1. a-Al0.75Sc0.25O1.327N0.115: r2SCAN+rVV10 (remark: a learned potential made the glass) density (d) 3.262 g/cm3, E 154 GPa, mean number of nearest neighbours around a cation 4.76, bond length averaged over all bonds 1.902 Å, E_form -3.20 eV atom⁻¹
2. amorphous Ti68Si26W6: r2SCAN meta-GGA (remark: a learned potential made the glass) density (d) 5.273 g/cm3, average coordination number Z 12.1, bond length averaged over all bonds 2.840 Å, E_form -0.348 eV atom⁻¹
3. amorphous 21.2In2O3–35.2SnO2–25.5ZnO–18.2GeO2 (mol%): r2SCAN+rVV10 (remark: a learned potential made the glass) density (d) 6.316 g/cm3, E 109 GPa, mean number of nearest neighbours around a cation 5.39, bond length averaged over all bonds 2.061 Å, E_form -1.74 eV atom⁻¹
4. a-Al0.72Si0.28O1.213N0.285: r2SCAN+rVV10 (remark: a learned potential made the glass) density (d) 2.905 g/cm3, E 148 GPa, mean number of nearest neighbours around a cation 4.28, bond length averaged over all bonds 1.777 Å, E_form -2.72 eV atom⁻¹
5. amorphous Si52Al28B20 oxide: r2SCAN+rVV10 (remark: a learned potential made the glass) density (d) 2.403 g/cm3, E 72.5 GPa, mean number of nearest neighbours around a cation 3.90, bond length averaged over all bonds 1.631 Å, E_form -2.92 eV atom⁻¹
6. a-Si19Sb12Se54S15: r2SCAN+rVV10 (remark: a learned potential made the glass) density (d) 3.679 g/cm3, E 13.7 GPa, average coordination number Z 2.54, bond length averaged over all bonds 2.364 Å, E_form -0.322 eV atom⁻¹
7. a-Hf0.5Ba0.24Si0.18La0.08O0.824N0.597: r2SCAN+rVV10 (remark: a learned potential made the glass) density (d) 7.093 g/cm3, E 93.1 GPa, mean number of nearest neighbours around a cation 5.74, bond length averaged over all bonds 2.320 Å, E_form -2.63 eV atom⁻¹
8. amorphous In37Si26Sn20Ga17 oxide: r2SCAN+rVV10 (remark: a learned potential made the glass) density (d) 5.402 g/cm3, E 105 GPa, mean number of nearest neighbours around a cation 5.09, bond length averaged over all bonds 1.989 Å, E_form -2.13 eV atom⁻¹
9. amorphous 87SiO2–13CaO (mol%): r2SCAN+rVV10 (remark: a learned potential made the glass) density (d) 2.329 g/cm3, E 65.1 GPa, mean number of nearest neighbours around a cation 4.21, bond length averaged over all bonds 1.753 Å, E_form -3.01 eV atom⁻¹
10. amorphous Si64Al19Li17 oxide: r2SCAN+rVV10 (remark: a learned potential made the glass) density (d) 2.385 g/cm3, E 72.4 GPa, mean number of nearest neighbours around a cation 4.00, bond length averaged over all bonds 1.727 Å, E_form -2.96 eV atom⁻¹
11. amorphous 40.8Al2O3–32.4HfO2–26.8TiO2 (mol%): r2SCAN+rVV10 (remark: a learned potential made the glass) density (d) 5.176 g/cm3, E 154 GPa, mean number of nearest neighbours around a cation 5.34, bond length averaged over all bonds 1.928 Å, E_form -3.35 eV atom⁻¹
12. a-Si16Ge5Te79: a learned potential mass per unit volume 4.966 g/cm3, atomic density (N) 27.46 atoms/nm³, MCN 2.544